Simulation summary

Within DFT (r2SCAN), Na2MnRh2S6 (C2/m) is found to have a quadrupole coupling size (Mn) of 15.7 MHz, a highest NQR line (Mn) of 4.19 MHz, a field gradient Vzz (Rh) of 2.27 ×10²¹ V/m² and a field gradient's asymmetry (Rh) of 0.43.
Within r2SCAN shifted to the HSE06 gap, CsCuF3 (I4/mcm) is found to have a refractive index at 589 nm (across c) of 1.58 and a refractive index at 589 nm (along c) of 1.71.
Cs3TiOF5 (I4mm) was studied in DFT (r2SCAN), where its electron density of states mass equals 9.9 m_e, its effective density of conduction states at 300 K equals 7.8e+20 per cm³, its distance to the next conduction band equals 0.66 eV, its hole mass equals 3.8 m_e, its hole density of states mass equals 17 m_e and its effective density of valence states at 300 K equals 1.7e+21 per cm³.
Ba4Cu3TiO9 (Pm-3n) was studied in r2SCAN+U, where its energy above hull equals 20 meV/atom and its density equals 6.30 g/cm³.